Computed values

Y2Te2Se, sheet, two layers, turned 180°, Te over Y; revPBE+D3(BJ)-ATM (remark: doubtful); electron affinity: 4.9 eV
SnSiCS, sheet; LDA (remark: doubtful); electron affinity: 3.6 eV
PtSe2, sheet; HSE06; electron affinity: 4.2 eV
BN, sheet, two layers, turned 180°, N over a hollow; HSE06 (remark: doubtful: the step to a band edge, which was taken from another method's bands, may not hold here); electron affinity: 1.2 eV